compound, system, functional, result
Zr3Se4Te2, "neutral V_{Se} (site 1 of 2) in a sheet, 27-atom cell", DFT (r2SCAN), distance between the outermost atomic planes 3.819 Å; average outward breathing displacement of the defect's nearest neighbours 0.370 Å; displacement d_max of the most displaced host atom 0.378 Å
ZrSe3, "Sb_{Se} (3-fold site) in a sheet, 8.33% Sb", DFT (r2SCAN), distance between the outermost atomic planes 6.756 Å; mean dopant–nearest-neighbour distance 2.555 Å; relative variation of the area per atom -1.223 %
Zr2PdH2, "(100) film, about 8 Å thick, with Br for the outermost H", DFT (PBEsol), distance between the outermost atomic planes 8.563 Å; shortest interatomic distance between a substituted site and the remainder of the film 2.714 Å
Nb3ReSe8, "neutral Se vacancy (site 3 of 4) in a sheet, 36-atom cell", DFT (PBEsol), distance between the outermost atomic planes 3.447 Å; average outward breathing displacement of the defect's nearest neighbours 0.162 Å; displacement d_max of the most displaced host atom 0.369 Å